DFT results

With r2SCAN+U+rVV10, we obtain for orthorhombic I2 V1 in Pnnm a formation energy from the elements of -0.69 eV per atom. Experiment gives I2 V1 (P-3m1) a formation enthalpy of -251.5 kJ/mol (298 K).
Calculations on monoclinic Pt3 Ru2 V5 in P21/m with DFT (r2SCAN) yield a formation energy from the elements of -0.49 eV per atom.